DFT results

[r2SCAN+rVV10 with HSE06 band edges] O1-NiO2, vacant nickel site (Va_Ni) (remark: further charges may be stable): unpaired electrons (charge +1) = 1, unpaired electrons (charge 0) = 4, unpaired electrons (charge -1) = 3, unpaired electrons (charge -2) = 2
[r²SCAN] Sn0.257Zn0.743Se [F-43m], randomly mixed alloy (remark: The cell didn't keep the structure that is given, since its atoms moved up to 1.4 Å from their sites and it was strained by 7%, so its values are those of a distorted form): mean lengths of the given structures bonds (Zn–Se) = 2.48 Å, mean lengths of the given structures bonds (Sn–Se) = 2.88 Å